DFT results

PET-OMat-S (machine-learned potential) gives Mn4MoV5 [P4/mmm, no. 123] a softest optical mode frequency at q = 0 (negative if unstable) of 71.36 cm⁻¹.
LDA gives BCrZr [P4/nmm, no. 129] a softest optical mode frequency at q = 0 (negative if unstable) of 191.4 cm⁻¹.
PET-MAD-S 1.6+D3(BJ) (machine-learned potential) predicts that Pt2S2Se4Zr [Cm, no. 8] has a softest optical mode frequency at q = 0 (negative if unstable) of 24.68 cm⁻¹.
EAM (force field) predicts that Fe3PdPt2 [P2/m, no. 10] has a softest optical mode frequency at q = 0 (negative if unstable) of 60.09 cm⁻¹.